Simulation summary

[HSE06 hybrid DFT] C₁₄H₁₄CoN₂O₈ (001) surface [P1̄], top layer half a plane of O, then H and Co, from the bulk band edges: ionization energy = 6.1 eV
[r2SCAN with HSE06 band edges] Ga₄SiO₈ [C2/m]: p-type limit of E_F − E_V = 1.96 eV, E_C − E_F at the n-type dopability limit = 1.46 eV
[r2SCAN+rVV10] Sb₁₋ₓBiₓ (x = 0.5) [R3̄m], chemically disordered alloy: average NN distance d(Sb–Sb) = 2.92 angstrom, mean nearest-neighbor Sb–Bi bond distance = 3.00 angstrom, average NN distance d(Bi–Bi) = 3.06 angstrom
[r2SCAN meta-GGA] baddeleyite-type niobium(V) oxynitride (001) surface [P2₁/c], top layer N, then O: directionally averaged tensile surface stress = 2.6 N/m
[r2SCAN meta-GGA] Sr₄Ta₂O₉ [P6₃/m]: V/N = 16 Å³/atom
[r2SCAN with HSE06 band edges] Bi₆ZnO₇(PO₄)₂ [C2], Biᵢ, growth conditions most conducive to defect formation (remark: further charges may be stable): defect formation enthalpy with the Fermi energy at midgap = 1.67 eV
[r2SCAN+rVV10] Cd₃SeS₂ (010) surface [Fdd2], top layer Cd₂SeS, then Cd: change in distance of the outermost Cd atoms from the slab midplane on relaxation = -0.48 angstrom, change in distance of the outermost Se atoms from the slab midplane on relaxation = 0.25 angstrom, change in distance of the outermost S atoms from the slab midplane on relaxation = 0.13 angstrom
[r2SCAN+U] Ni(BF4)F [C2/c], (100) surface, ending in F over NiBF3: specific surface energy = 0.4 J m⁻²
[r2SCAN meta-GGA] CuCdGaS3 [Cm], (010) surface, ending in CuCdGaS3 over CuCdGaS3: calculated forbidden gap width at the crystal surface = 0.57 eV
[r2SCAN with HSE06 band edges] Bi2MgO4 [C2/m], interstitial O: emission linewidth at 300 K for electron capture by the -1 charge state = 0.54 eV
[r2SCAN with HSE06 band edges] Ba4Zr3O10 [I4/mmm], interstitial Zr: (4+/3+) CTL above the VBM = 4.14 eV, (4+/3+) CTL below the CBM = 0.54 eV
[r2SCAN meta-GGA] Zr0.75Hf0.25VSi [P4/nmm], random alloy: mean absolute spin magnetic moment within V atomic spheres = 0.30 Bohr magnetons
[r2SCAN with HSE06 band edges] gamma-Ba₄Ta₂O₉ [P6₃/m], Ti_Ta: (1+/0) CTL above the VBM = 1.35 eV, (1+/0) CTL below the CBM = 4.24 eV, (0/1-) CTL above the VBM = 1.54 eV, (0/1-) CTL below the CBM = 4.05 eV
[HSE06 hybrid DFT] monoclinic zirconium oxide [P2₁/c], nearest-neighbor Ti_Zr–N_O pair (remark: N_O–Ti_Zr(+7) may not be converged; the host may rearrange around Ti_Zr(+2)): association energy for (N_O–Ti_Zr)⁷⁺ formed from N_O⁵⁺ + Ti_Zr²⁺ (energy cost of separating the pair) = 0.98 eV
[r2SCAN meta-GGA] RuₓRh₁₋ₓAl (x = 0.733) [Pm3̄m], chemically disordered alloy: V/N = 13 Å³/atom
[r2SCAN meta-GGA] B1 silver(I) chloride (311) surface, top layer half a plane of Cl, then Ag: change in distance of the outermost Cl atoms from the slab midplane on relaxation = -0.11 angstrom
[r2SCAN+rVV10 with HSE06 band edges] C₁₃H₁₁ClCuN₃ [Cmc2₁], S_Cl, in equilibrium with the host's decomposition products (remark: further charges may be stable): ΔE_f(q = 0) with the Fermi energy at the VBM = -0.02 eV, ΔE_f(q = -1) with the Fermi energy at the VBM = 1.69 eV
[r2SCAN+rVV10] Pb₉O₄Br₁₀ (100) surface [P4/n], top layer Pb, then Br, from the bulk band edges: electron affinity = 3.4 eV
[r2SCAN with HSE06 band edges] LuNbO4 [P2/c], interstitial H, in the growth that favours it most: ΔE_f(q = +1) with the Fermi energy at the VBM = -1.79 eV, ΔE_f(q = 0) with the Fermi energy at the VBM = 2.25 eV, ΔE_f(q = -1) with the Fermi energy at the VBM = 6.01 eV
[r2SCAN meta-GGA] Y₂Mg (010) surface [Cmcm], top layer Mg, then Y: work function φ = 3.5 eV
[r2SCAN meta-GGA] bulk 2H-tungsten disulphide, Liᵢ migration, q=+1: migration energy in the (0 0 1) plane = 0.54 eV
[r2SCAN meta-GGA] Hf0.25Sc0.75Ge2 [Cmcm], random alloy: V/N = 18 Å³/atom
[r2SCAN meta-GGA] Au [Fm-3m], Ge migration by the vacancy mechanism, fcc, on Au's site, paired with a vacancy of Au: E_mig for 3D diffusion = 0.35 eV, peak energy of the highest guest-atom jump = 0.14 eV, diffusional activation energy = 0.64 eV, single-vacancy formation energy = 0.46 eV, solute–vacancy pair binding energy (negative = repulsive) = 0.17 eV; vs measured: Au (phase not stated): activation energy of diffusion 145 kJ/mol (for Ge, 1010 to 1287 K, radiotracer)
[r2SCAN+rVV10] MgTe₁₋ₓSeₓ (x = 0.625) [P6₃mc], chemically disordered alloy: heat of mixing = 15.1 meV/atom, solid-solution interaction parameter W = 0.129 eV per shared site, ρ = 3.53 g/cm³, relative volume deviation from Vegard's law = -0.2 %